Simulation summary

trigonal Zn7GaAl4 in P-3m1 was studied in r²SCAN, where its n(Al 3p) per atom summed over filled states equals 2.7 and its barycentre of the filled part of the Al 3p band referenced to the Fermi energy equals -4.58 eV.

trigonal Ba2CaH6 in P-3m1 was studied in r²SCAN, where its n(Ba 5p) per atom summed over filled states equals 6.0, its VBM-referenced center of mass of the occupied Ba 5p partial DOS equals -12.46 eV, its n(H 1s) per atom summed over filled states equals 1.6 and its VBM-referenced center of mass of the occupied H 1s partial DOS equals -1.89 eV.

rhombohedral Sr2ScWO6 in R-3 was studied in r2SCAN+U, where its n(Sc 3d) per atom summed over filled states equals 1.3, its VBM-referenced center of mass of the occupied Sc 3d partial DOS equals -4.95 eV, its n(W 5d) per atom summed over filled states equals 3.2, its VBM-referenced center of mass of the occupied W 5d partial DOS equals -5.63 eV, its n(O 2p) per atom summed over filled states equals 5.1 and its VBM-referenced center of mass of the occupied O 2p partial DOS equals -4.42 eV.

Within r²SCAN, orthorhombic Sc3Mg4Al in Immm is found to have a n(Sc 3d) per atom summed over filled states of 2.1, a barycentre of the filled part of the Sc 3d band referenced to the Fermi energy of -1.17 eV, a n(Al 3p) per atom summed over filled states of 2.8 and a barycentre of the filled part of the Al 3p band referenced to the Fermi energy of -2.18 eV.

orthorhombic PbLuAuS3 in Cmcm was studied in r²SCAN, where its n(Pb 6s) per atom summed over filled states equals 1.9, its VBM-referenced center of mass of the occupied Pb 6s partial DOS equals -7.29 eV, its n(Pb 6p) per atom summed over filled states equals 1.5, its n(Lu 5d) per atom summed over filled states equals 1.8, its n(Lu 4f) per atom summed over filled states equals 14 and its VBM-referenced center of mass of the occupied Lu 4f partial DOS equals -4.38 eV.

Within r2SCAN+rVV10, trigonal LiTlZrCl6 in P-31c is found to have a n(Tl 6s) per atom summed over filled states of 2.0, a VBM-referenced center of mass of the occupied Tl 6s partial DOS of -2.83 eV, a n(Tl 6p) per atom summed over filled states of 0.7, a n(Zr 4d) per atom summed over filled states of 2.4, a n(Cl 3p) per atom summed over filled states of 5.4 and a VBM-referenced center of mass of the occupied Cl 3p partial DOS of -2.16 eV.

BiInS2 in P2 was studied in r2SCAN+rVV10, where its n(Bi 6s) per atom summed over filled states equals 1.9, its barycentre of the filled part of the Bi 6s band referenced to the Fermi energy equals -10.68 eV, its n(Bi 6p) per atom summed over filled states equals 2.7, its barycentre of the filled part of the Bi 6p band referenced to the Fermi energy equals -2.63 eV, its n(In 5s) per atom summed over filled states equals 0.9 and its barycentre of the filled part of the In 5s band referenced to the Fermi energy equals -6.85 eV.

Within r²SCAN, monoclinic Li2MgPdO4 in P2/m is found to have a n(Pd 4d) per atom summed over filled states of 7.9, a VBM-referenced center of mass of the occupied Pd 4d partial DOS of -4.20 eV, a n(O 2p) per atom summed over filled states of 5.1 and a VBM-referenced center of mass of the occupied O 2p partial DOS of -2.87 eV.

trigonal La2PdPt3Al2 in P3m1 was studied in r²SCAN, where its n(La 5d) per atom summed over filled states equals 2.0, its barycentre of the filled part of the La 5d band referenced to the Fermi energy equals -2.84 eV, its n(La 4f) per atom summed over filled states equals 0.2, its barycentre of the filled part of the La 4f band referenced to the Fermi energy equals -2.39 eV, its n(Pd 4d) per atom summed over filled states equals 9.3 and its barycentre of the filled part of the Pd 4d band referenced to the Fermi energy equals -3.41 eV.

Within r²SCAN, RaNi2S4 in P21/m is found to have a n(Ni 3d) per atom summed over filled states of 8.7, a VBM-referenced center of mass of the occupied Ni 3d partial DOS of -1.46 eV, a n(S 3p) per atom summed over filled states of 4.7 and a VBM-referenced center of mass of the occupied S 3p partial DOS of -3.58 eV.

Within r²SCAN, monoclinic ZrAs2O7 (zirconium pyroarsenate) in C2/c is found to have a n(O 2p) per atom summed over filled states of 4.9 and a VBM-referenced center of mass of the occupied O 2p partial DOS of -2.11 eV.

Within r²SCAN, La2RhIr3Ga4 in P-4m2 is found to have a n(Ir 5d) per atom summed over filled states of 8.1, a barycentre of the filled part of the Ir 5d band referenced to the Fermi energy of -2.60 eV, a n(Ga 4s) per atom summed over filled states of 1.1, a barycentre of the filled part of the Ga 4s band referenced to the Fermi energy of -6.99 eV, a n(Ga 4p) per atom summed over filled states of 2.0 and a barycentre of the filled part of the Ga 4p band referenced to the Fermi energy of -3.31 eV.